DFT results

GGA-PBEsol predicts that rhombohedral Hf₂Zr₂C₃N (#166) has a length of lattice vector a of 3.265 Å, a cell parameter along the c axis of 31.95 Å, a density of 9.956 g/cm3 and an average nearest-neighbour interatomic distance of 2.279 Å.
GGA-PBEsol predicts that hexagonal Ti₅Ge₃ (#193) has a length of lattice vector a of 7.496 Å, a cell parameter along the c axis of 5.149 Å, a density of 6.061 g/cm3, an average nearest-neighbour interatomic distance of 2.568 Å, a minimum distance from Ge to its nearest neighbors of 2.565 Å and a maximum distance from Ge to its first-shell neighbors of 3.058 Å. When it is measured, a = 7.563, c = 5.228 Å (D8_8).